Calculated properties

LDA run on Cu₂SSe in P3m1, -1.5% biaxial strain in the (0001) plane finished: out-of-plane strain normal to (0001) = 0.877 %
PBE+D3(BJ) run on Li2TiWF12 in R-3m, +3% biaxial strain in the (0001) plane finished: out-of-plane strain normal to (0001) = -2.071 %
r²SCAN+D3(BJ) run on NbWSe₄ in P3̄m1, -0.8% biaxial strain in the (0001) plane finished: out-of-plane strain normal to (0001) = 0.270 %
PBE run on In₃GaO₆ in R3, +2.4% biaxial strain in the (0001) plane finished: out-of-plane strain normal to (0001) = -2.087 %
PBEsol run on FeCo₄Ni in P3m1, +1% biaxial strain in the (0001) plane finished: out-of-plane strain normal to (0001) = -0.538 %
PBE run on Li₂TaNbO₆ in R3, +1% biaxial strain in the (0001) plane finished: out-of-plane strain normal to (0001) = -0.554 %
rev-vdW-DF2 run on WTiSe₂Te₂ in P6̄m2, +1.5% biaxial strain in the (0001) plane finished: out-of-plane strain normal to (0001) = -0.947 %
PBE run on akimotoite (MgSiO3) in R-3, -3% biaxial strain in the (0001) plane finished: out-of-plane strain normal to (0001) = 1.345 %
r2SCAN run on LiOsO₃ in R3̄c, +1.5% biaxial strain in the (0001) plane finished: out-of-plane strain normal to (0001) = -1.701 %
PBEsol run on ScAlO₃ in R3c, +1.5% biaxial strain in the (0001) plane finished: out-of-plane strain normal to (0001) = -1.152 %
PBEsol run on PdAu in R-3m, +0.8% biaxial strain in the (0001) plane finished: out-of-plane strain normal to (0001) = -0.796 %
LDA run on Sr3CdIrO6 in R-3c, +1.6% biaxial strain in the (0001) plane finished: out-of-plane strain normal to (0001) = -1.068 %
rev-vdW-DF2 run on 2H-CrSe₂, +1% biaxial strain in the (0001) plane finished: out-of-plane strain normal to (0001) = -0.540 %
PBE run on SrSnHfZrO₆ in R3m, -1% biaxial strain in the (0001) plane finished: out-of-plane strain normal to (0001) = 0.888 %
PBE run on Mg₃CdZn₂O₆ in P3m1, +2% biaxial strain in the (0001) plane finished: out-of-plane strain normal to (0001) = -2.169 %
PBE+D3(BJ) run on BiTe in P-3m1, -1.5% biaxial strain in the (0001) plane finished: out-of-plane strain normal to (0001) = 1.685 %
LDA run on Pb₃S₂Se in P3̄m1, -1.6% biaxial strain in the (0001) plane finished: out-of-plane strain normal to (0001) = 1.824 %
PBE+D3(BJ) run on Ga₆TeS₂Se₃ in P321, -2.4% biaxial strain in the (0001) plane finished: out-of-plane strain normal to (0001) = 1.498 %
PBE+D3(BJ) run on ZrBr in R3̄m, +0.8% biaxial strain in the (0001) plane finished: out-of-plane strain normal to (0001) = -0.372 %
r2SCAN run on Hf₃ZrMoWN₆ in R3, +2.4% biaxial strain in the (0001) plane finished: out-of-plane strain normal to (0001) = -1.520 %
PBE+D3(BJ) run on Bi₂Te₂Se in R3̄m, -1% biaxial strain in the (0001) plane finished: out-of-plane strain normal to (0001) = 1.128 %
PBE run on rhombohedral KNbO₃ in R3m, +2% biaxial strain in the (0001) plane finished: out-of-plane strain normal to (0001) = -0.742 %
rev-vdW-DF2 run on W₂Mo₂Se₃Te₅ in P3m1, -1.6% biaxial strain in the (0001) plane finished: out-of-plane strain normal to (0001) = 0.799 %
PBE run on δ3-MoN, +1% biaxial strain in the (0001) plane finished: out-of-plane strain normal to (0001) = -0.613 %